* orthorhombic ordered Ba0.5Sr0.5ZrO3 [Imm2], ε_[001] = +1.2%, uniaxial: SevenNet-l3i5 (machine-learned potential) average volume per atom 15.0 Å^3/atom
* trigonal Co2Pd [P-3m1], ε_[0001] = +1.5%, uniaxial: PET-OMat-S (machine-learned potential) average volume per atom 12.7 Å^3/atom